{"compound": "Mg2SiGeO6", "space_group": "C2/m", "system": "1 + 1 superlattice", "method": "r2SCAN", "V/N [Å³/atom]": 9}